the strontium magnesium oxide SrMgO2 (space group P3121) was studied in PBE0, where its calculated band gap equals 5.50 eV.
Within r²SCAN, the Pt-Cu compound Pt3Cu (space group Cmmm) is found to have a lattice constant a of 5.453 Å, a lattice constant b of 7.753 Å, a lattice constant c of 2.738 Å, a density of 18.62 g/cm³, a mean distance to the nearest neighbour of 2.726 Å and a shortest distance from Pt to another atom of 2.726 Å.